Calculated properties

HfSi2 (Cmcm) (C49 structure, axes c < a < b, in tension along [010], other stresses relaxed) was studied in r²SCAN, where its bond distance r_Hf–Si (bond with the largest elongation, ε_tensile = 0%) equals 2.952 Å, its bond distance r_Hf–Si (bond with the largest elongation, ε_tensile = 1%) equals 2.968 Å, its bond distance r_Hf–Si (bond with the largest elongation, ε_tensile = 2.5%) equals 2.992 Å, its bond distance r_Hf–Si (bond with the largest elongation, ε_tensile = 5%) equals 3.035 Å, its bond distance r_Hf–Si (bond with the largest elongation, ε_tensile = 7.5%) equals 3.081 Å and its bond distance r_Hf–Si (bond with the largest elongation, ε_tensile = 10%) equals 3.133 Å.